Calculated properties

rev-vdW-DF2 run on hydroxylated (101) face of α-cristobalite SiO2 with 4.9 OH nm⁻² present as single silanols, band of the O-H stretch of weakly hydrogen-bonded OH bonded to Si (the higher in wavenumber of 2 such; 2 modes per cell) at the reacting site before the step O-H* + Si(nPr)(OMe)3 → O-Si(OMe)3* + C3H8, 1.6 nm² cell (remark: such values missed their lab check in r2SCAN+rVV10) finished: intensity-weighted band center in the harmonic approximation = 3623 cm^-1